Computed values

DFT-PBEsol gives Cu substituting for Ge in Cr3Ge [Pm-3n] (1 in 8) an energy of substitution of 1.32 eV.
DFT-HSE06 gives a Fe atom occupying a Si lattice site in reidite (ZrSiO4) (1 in 8) an energy of substitution of 5.60 eV.